Simulation summary

Compound; Space group; System; Theory; Remark; Result; experiment
ScCu₂InO₄; P3̄m1, trigonal; (112̄0)-oriented surface, 4.8 Å film; DFT (LDA); -; "mean distance to the closest neighbouring atom 1.855 Å; z_max − z_min of the slab's atomic positions 3.218 Å; shortest nearest-neighbor distance 1.784 Å"; -
Ti₂Pd₃; Cmcm, orthorhombic; (001)-oriented surface, 6.8 Å film; DFT-PBEsol; doubtful: the cells may differ in a second way, such as a distortion that only some of them made, so their differences needn't come from the stated change; work function Φ 4.36 eV; -
Si₃C; Pmn2₁, orthorhombic; (100)-oriented surface, 6.7 Å film; PW91; doubtful: the gap is so narrow that the bands may be crossed or inverted; calculated lowest direct bandgap 0.482 eV; -
BaSrO2; P4/mmm; (110) surface, 5.4 Å film; DFT-PBE; doubtful: the pseudopotential, basis or grid may have caused an error; calculated band gap Eg 1.90 eV; -
Ge₃H; -; two-dimensional (2D) nanosheet, with Br for the outermost H; DFT-PBEsol; -; "mean distance to the closest neighbouring atom 2.386 Å; thickness t measured between outermost atomic centres 11.96 Å; first-neighbor distance from a substitutional site to the film's host atoms 2.318 Å"; -
KCo₂In₉; P6/mmm, hexagonal; Va(In) (q = 0) (10-fold site), 24-atom cell, from the pure elements; DFT (r2SCAN); -; defect formation enthalpy ΔHf 1.39 eV; -
Ni2GeSi; Pmc21; (010) surface, 11.2 Å film; DFT-PBE; -; density of states N(E) averaged over approximately EF ± 0.2 eV 0.488 states/eV per atom; -
Ni3Cd3S4; Pm; P substituting for S (next to 1 Ni), 12.5% P; DFT-PBEsol; -; "lattice parameter a 6.965 Å; unit cell dimension b 3.931 Å; c 7.427 Å; average distance from the impurity site to its closest neighbour 2.103 Å; relative change in mean atomic volume 0.353 %"; -
Mg₅Zn₂O₇; R3̄m, rhombohedral; -; DFT-PBE; -; "calculated maximum gap around the Fermi energy 3.151 eV; calculated HOMO-LUMO gap 3.151 eV"; -
RuCoNiGe₆; Imm2, orthorhombic; (110)-oriented surface, 9.8 Å film; DFT-PBEsol; -; density of states N(E) averaged over approximately EF ± 0.2 eV 0.611 states/eV per atom; -
PbSnS2; Amm2; (010) surface, 4.1 Å film; HSE06@PBE; -; calculated band gap Eg 2.07 eV; bulk PbSnS2 (Pnma): optical gap = 1.05 eV
GeTe; P6₃/mmc, hexagonal; -; DFT-PBE; doubtful: it includes the strain energy of another functional's geometry; formation enthalpy 0.01 eV atom⁻¹; GeTe (R3m): formation enthalpy = -33.5 kJ/mol, or -0.174 eV/atom
CaAg; Cmcm; -; DFT-PBEsol; -; density of states N(E) averaged over approximately EF ± 0.4 eV 0.534 states/eV per atom; -
zinc-blende CdSe; F-43m; Mn substituting for Cd, 1 in 16; PET-OMat-S (machine-learned potential); -; substitution energy E_sub 0.41 eV; -
Sc₂AgTiN₄; P6̄m2, hexagonal; Ti(Ag) (q = 0), 32-atom cell; DFT-PBEsol; -; "mean radial displacement of the defect's first coordination shell (positive outward) -0.225 Å; maximum host-atom displacement Δr_max 0.230 Å"; -
θ-TaN; -; (112̄0)-oriented surface, 8.8 Å film; DFT (r2SCAN); -; density of states N(E) averaged over approximately EF ± 0.2 eV 0.474 states/eV per atom; -
Pd5Ni; P-3m1; (10-10) surface, 9.6 Å film; DFT (LDA); -; total magnetic moment per atom 0.30 μ_B/atom; -
ordered Zr₀.₅Hf₀.₅O₂; Pmmn, orthorhombic; (010)-oriented surface, 7.1 Å film; DFT (LDA); -; E_vac − E_CBM 2.57 eV; -
ordered Al₀.₁₂₅Ga₀.₈₇₅P₀.₂₅As₀.₇₅; Cm, monoclinic; -; DFT-PBE; -; mh* (harmonic average over directions) 0.135 mₑ; -
InAlPAs; P3m1; (11-20) surface, 8.2 Å film; HSE06@PBE; -; calculated lowest direct bandgap 2.213 eV; -
Ti₅Al₂C₃ MAX phase; -; In(Al), 25% In; DFT (LDA); -; "lattice parameter a 3.037 Å; c 48.02 Å; mean distance between the dopant and its 12 nearest neighbours 3.000 Å; relative change in mean atomic volume 1.500 %"; -
WN; P6₃mc, hexagonal; (101̄0)-oriented surface, 10.0 Å film; DFT-PBEsol; -; density of states N(E) averaged over approximately EF ± 0.4 eV 0.599 states/eV per atom; -
Hf3TiSSe7; Cm; sheet, 1 layer; DFT-PBE; -; ionization potential (IP) 5.54 eV; -
Al4BiAs2Sb; R3m; (11-20) surface, 4.3 Å film; PBE+D3; -; ionization potential (IP) 5.05 eV; -